Computed values

single Rh interstitial in silicon-rich amorphous SiN:H with 13% H content, charge 0, mean over cells' lowest sites by r²SCAN (remark: not checked against measurements; the glass is a bond-switching model) -> formation energy in the Rh-rich limit (bulk Rh reference) 0.54 eV, solution energy relative to a free Rh atom -4.86 eV
cubic AlOs (space group #221), copper atom occupying an osmium lattice site by optB86b-vdW on r²SCAN geometries (remark: not checked against measurements) -> heat of solution of copper (references: bulk Cu and bulk Os) 0.10 eV